Simulation summary

Within B3LYP-D4/C-PCM, the cleavage of the Si–N bond by aqueous HF2⁻ in the Si(OH)3-N(CH3)SiH3 cluster model of SiCN (3 further explicit waters, etchant at 1 mol/L, associative path) (remark: this method missed its lab check; ωB97M-V's Si-N barriers are far below those from measured etch rates) is found to have a Gibbs energy rise at 25 °C (between the two points that set ωB97M-V's barrier) of 52.7 kJ/mol.

Within r2SCAN+rVV10 with HSE06 band edges + a hydrogenic model with r2SCAN's band mass, K in an interstitial position in CdTe (cadmium telluride) (remark: a lower state may be missing; spin-orbit coupling matters here, and is left out) is found to have a transition level above valence band (+1/0) of 1.56 eV and a transition level below conduction band (+1/0) of 0.01 eV.

The reaction O-AlMe(OiPr)* + H2O2 → O-Al(OMe)(OiPr)* + H2O (oxidant's insertion; following O-H* + AlMe2(OiPr) → O-AlMe(OiPr)* + CH4; the grafted Al is bonded to one O and one OH of the surface) on α-cristobalite SiO2(101) with 4.9 single silanols per nm² (1.63 nm² cell) was studied in r2SCAN+rVV10, where its length of the new Al-O bond in the product equals 1.69 Å and its length of the new C-O bond in the product equals 1.40 Å.

Within harmonic transition-state theory on RPBE//rev-vdW-DF2, CH3CH2OH(ads) → CH3CH2O(ads) + H(ads) on MeCp-covered Ru(0001) (1.9 MeCp/nm²) (1.59 nm² cell) (remark: the reactant is unbound in this method, so this means little) is found to have a log10 of the forward rate constant in s⁻¹ (200 °C) of 8.0, a log10 of the forward rate constant in s⁻¹ (300 °C) of 8.9 and a log10 of the forward rate constant in s⁻¹ (400 °C) of 9.5.

Cl on O's site next to Y on Zr's site in monoclinic ZrO2 (space group P21/c) (charge -1, spin 1/2, on the O site with 3 Zr at a mean 2.09 Å, about C1 symmetry, nucleus: Cl with 2 Zr at 2.44 to 2.46 Å, 3 O at 2.62 to 2.75 Å and 1 Y at 2.67 Å, part of the defect, 2.46 Å from the atom with the most spin) was studied in PBEsol on HSE06 geometries (remark: the sign means little, as η is near 1), where its quadrupole coupling eQVzz/h of ³⁵Cl equals -11.5 MHz.

single O atom on free-standing graphene, V6 vacancy (one missing hexagon) (where it lands) was studied in RPBE-D3(0) on r2SCAN+rVV10 geometries, where its size of the largest atomic moment that opposes the main one (in its PAW sphere) equals 0.52 μB and its size of the largest atomic moment (in its PAW sphere) equals 0.52 μB.

Within r2SCAN+rVV10, the reaction Zn-O + CH3OH → Zn-OCH3 + H-O of one molecule with one Zn-O bond in Zn2SiO4 glass (at one 2.01 Å bond picked as typical, with the attacked Zn bonded to 4 O, and the leaving O to 1 Si and 3 Zn at angles of 95°, 123° and 135° to the bond, at the transition state) (remark: a learned potential made the glass; other bonds change too) is found to have a Bader charge of the attacked Zn of 1.32 e, a Bader charge of the leaving O of -1.48 e, a Bader charge of the molecule's O of -1.21 e and a Bader charge of the transferred H of 0.63 e.

Within B3LYP-D4/C-PCM, the second transition state in the aqueous cleavage of the Si-H bond of SiH(OH)2-H by water (3 further explicit waters, in pure water, associative path; at this point: Si-H breaks and H transfer) is found to have a Si-H distance (bond to the leaving group) of 1.697 Å and a magnitude of the imaginary frequency of 970 cm-1.

A Ga atom (bonded to 4 O; 3.74 Å from the defect) at an O vacancy holding two H (charge 0; as two H on metals; the missing O was bonded to 1 In, 1 Ga and 1 Zn; nearest metals Zn at 1.8 Å, Ga at 2.1 Å, In at 2.6 Å, Ga at 3.1 Å and Ga at 3.2 Å) in non-crystalline In–Ga–Zn oxide with [In]:[Ga]:[Zn] = 1:2:1 was studied in LAK on r2SCAN geometries (remark: such values missed their lab check; a learned potential made the glass), where its quadrupole coupling C_Q of ⁷¹Ga equals 17.6 MHz.

The reaction Cl* + H* → HCl(g) (recombinative desorption) at a threefold atom at the trench's edge and the dimer atom that it bears (In-Cl and As-H) on otherwise clean InAs(001)-β2(2×4) surface (2.96 nm² cell) was studied in transition-state theory on RPBE//r2SCAN+rVV10 (remark: r2SCAN+rVV10 missed its lab check on barriers), where its log10 of the rate constant of crossing the barrier in s⁻¹ (400 °C) equals 6.3, its log10 of the rate constant of crossing the barrier in s⁻¹ (550 °C) equals 7.5 and its log10 of the rate constant of crossing the barrier in s⁻¹ (700 °C) equals 8.4.

Within HISS, silicon on the gallium site near the interface of Si3N4 on polar-face Al0.25Ga0.75N (3.2 Å into the Al0.25Ga0.75N from interface 1, the metal face, (0001), of Al0.25Ga0.75N against Si3N4) (remark: one site in one model; shallow levels aren't counted) is found to have a stable charge with the Fermi level at the VBM of Al0.25Ga0.75N of 1 e and a stable charge with the Fermi level at the CBM of Al0.25Ga0.75N of -1 e.

A surface Cu atom (bonded to 9 Cu, and to Ta of the adsorbate; 0.1 Å above the adsorbate-free surface's top heavy atom) beside the adsorbed product of the step Ta(NMe2)5 → Ta(NMe2)4* + NMe2* on pristine copper (111) substrate (coverage 1.14 per nm²) was studied in PBEsol ΔSCF on r2SCAN+rVV10 geometries (remark: its lab check passed, but had no case like this; the product may have lower forms), where its core-level Cu 2p3/2 binding energy (from the Fermi level, calibrated to one measured line) equals 932.55 eV and its core-level Cu 2p3/2 binding-energy shift (relative to the substrate's own line) equals -0.26 eV.

A substitutional Re impurity at the Zr site in zircon (ZrSiO4) was studied in HSE (remark: spin-orbit coupling matters here, and is left out; less sure for a partly filled d or f shell; the host's gap may be too narrow), where its transition level above valence band (0/-1) equals 4.89 eV, its transition level below conduction band (0/-1) equals 1.57 eV, its transition level above valence band (-1/-2) equals 5.82 eV and its transition level below conduction band (-1/-2) equals 0.64 eV.

The reaction Si-Si + CH3OH → Si-OCH3 + H-Si of one molecule with one Si-Si bond in amorphous SiC:H dielectric whose H atomic fraction is 42% (represented by Si40C44H60) (at one 2.47 Å bond picked as typical, with the attacked Si bonded to 3 C and 1 Si, and the leaving Si to 3 C and 1 Si at angles of 101°, 110° and 119° to the bond, with the molecule beside it, before it reacts) was studied in r2SCAN+rVV10 (remark: the glass is a bond-switching model), where its distance from the attacked Si to the leaving Si equals 2.51 Å, its distance from the attacked Si to the molecule's O equals 2.42 Å, its distance from the molecule's O to the transferred H equals 0.97 Å and its distance from the leaving Si to the transferred H equals 4.05 Å.

Substitutional N complexed with substitutional Ge in cubic diamond (carbon) (charge 0, spin 1/2, about Cs symmetry, nucleus: C with 4 C at 1.53 to 1.55 Å, 2.35 Å from the atom with the most spin) was studied in HSE, where its principal ¹³C hyperfine value (smallest in size) equals 20.2 MHz, its principal ¹³C hyperfine value (middle in size) equals 20.8 MHz, its principal ¹³C hyperfine value (largest in size) equals 26.4 MHz and its core-polarization part of the isotropic ¹³C hyperfine coupling equals -1.22 MHz.

Within PBEsol ΔSCF on r2SCAN+rVV10 geometries, a C atom (in C6H14O3V; bonded to 3 H and C; one of 4 alike) of the adsorbed product of the step O-H* + VO(OiPr)3 → O-VO(OiPr)2* + iPrOH on hydroxylated monoclinic HfO2(-111), with 2.3 terminal OH and 2.3 bridging OH per nm² (coverage 0.76 per nm²) (remark: not checked against measurements; the product may have lower forms) is found to have a core-level C 1s binding-energy shift (relative to C bonded to 3 H and C in gaseous VO(OiPr)3) of -0.72 eV.

Within HISS, Si on Hf's site near the interface of monoclinic HfO2(001) on amorphous SiO2 (0.4 Å into the monoclinic HfO2 from interface 2, at a site bonded to 7 O) (remark: one site in one model; includes a wider rearrangement of the stack; not converged with the cell's size; the same calculation in HSE06 missed its lab check) is found to have a transition level above valence band of monoclinic HfO2 (0/-2) of 6.01 eV.

Within r²SCAN, cleavage fracture along a (111) sheet of H_i defects in cubic Rh (rhodium) (space group Fm-3m, cubic) (31.98 H per nm² or 2 per primitive cell of the plane, neutral cell, cut between atomic planes 2.19 Å apart) (remark: the guests' form in the crystal is probably only metastable) is found to have a rigid separation energy (at a rigid opening of 0.25 Å) of 0.280 J/m², a rigid separation energy (at a rigid opening of 0.45 Å) of 0.697 J/m², a rigid separation energy (at a rigid opening of 0.65 Å) of 1.121 J/m², a rigid separation energy (at a rigid opening of 0.9 Å) of 1.569 J/m², a rigid separation energy (at a rigid opening of 1.4 Å) of 2.138 J/m² and a rigid separation energy (at a rigid opening of 2.2 Å) of 2.512 J/m².

Ce(NO3)(OH)(H2O)6²⁺ (aq) (distorted capped square antiprismatic, singlet, ligand bound by 2 O; ligand, in any protonation state: nitrate) was studied in B3LYP-D4/C-PCM with no outer waters, where its highest harmonic wavenumber equals 3828 cm-1.

the ligand redistribution TaH(CH3)3Cl(g) + AlH3(g) → TaH2(CH3)3(g) + AlH2Cl(g) was studied in collision-limit rate theory on PBE0-D3(BJ)//ωB97X-D3(BJ) (remark: not checked against measurements; no saddle was found, and the real rate may be far lower; the pair may be trapped as a complex), where its log10 of an upper bound on the rate constant in cm³ molecule⁻¹ s⁻¹ (100 °C, high-pressure limit) equals -10.2, its log10 of an upper bound on the rate constant in cm³ molecule⁻¹ s⁻¹ (200 °C, high-pressure limit) equals -9.8, its log10 of an upper bound on the rate constant in cm³ molecule⁻¹ s⁻¹ (300 °C, high-pressure limit) equals -9.6 and its log10 of an upper bound on the rate constant in cm³ molecule⁻¹ s⁻¹ (400 °C, high-pressure limit) equals -9.5.

An O atom (neighbours Zn at 1.98 Å (which has 4 O), Zn at 2.00 Å (4 O), Zn at 2.16 Å (4 O), In at 2.20 Å (5 O); 1.61 Å from the defect) at an O vacancy (charge +2; the missing O was bonded to 1 In and 3 Zn; nearest metals Zn at 1.8 Å, Zn at 2.0 Å, In at 2.7 Å, Zn at 2.7 Å and In at 3.3 Å) in amorphous In-Zn oxide (In:Zn = 2:1) was studied in r²SCAN (remark: such values missed their lab check; a learned potential made the glass), where its quadrupole coupling C_Q of ¹⁷O equals -1.92 MHz and its field-gradient asymmetry η equals 0.40.

Within one-shot HSE06 on r2SCAN+rVV10 orbitals and geometries, a free-standing (101) film of 8 cation layers cut from polar orthorhombic (Pca21) Hf0.5Zr0.5O2 (polar axis c, Hf and Zr in alternate planes, with 1 NH3 taken up on each face per 37 Å² cell) (remark: not checked against measurements; includes the effect of the field from its faces' net charge; the bare film is only metastable; it may have no barrier to the lower form; only metastable) is found to have an energy change from the bare film (per NH3 taken up, negative if favorable) of -1.547 eV.

Ti:HfO2 in the non-polar Pbcn phase, 12.5% Ti on cation sites (clamped to the polar phase's (001) plane at -2% biaxial strain, in its own lowest orientation, one quasi-random Hf28Ti4O64 cell) was studied in r2SCAN+rVV10, where its volume per cation site equals 35.40 Å³ and its mean in-plane stress (positive if tensile) equals -1.6 GPa.

SiH3SiH2 on NiSi(111) (Ni/Si termination) precovered by 1,4-diisopropyl-1,4-diazabutadiene at 0.6 per nm² (1.54 nm² cell, iPr-dad: 1,4-diisopropyl-1,4-diazabutadiene) was studied in rev-vdW-DF2 (remark: this method missed its lab check on clean surfaces; the clean surface's cell may differ in width), where its change in adsorption energy from the clean surface (positive if weaker) equals -0.06 eV.